First-principles data

Formula & Symmetry & System & Theory & Result \\
\hline
ScNbCo4 & F-43m & - & r²SCAN+rVV10 & V/N 12.5 A^3/atom \\
ZrAgInAl & Pmmm & on the lattice of ZrZnInAl & HSE & DOS within ~0.2 eV of E$_F$ 0.283 states/eV per atom; Fermi velocity averaged over the Fermi surface 7.303 10⁵ m/s \\
Ba$_2$LaSbO$_6$ & C2/m & - & MACE-MPA-0 (machine-learned potential) & ΔE$_f$ -2.78 eV/atom \\
Ag2CdSnS2Se2 & Fmm2 & - & GGA-PBEsol & V/N 25.4 A^3/atom \\